Within optPBE-vdW, Hf$_2$Mn$_3$Fe [R-3m] is found to have an average DOS within approximately ±0.2 eV of the Fermi level of 0.960 states/eV per atom, a spin polarisation of the electronic states near the Fermi level of 1.92 % and a maximum local spin moment of 1.439 μB.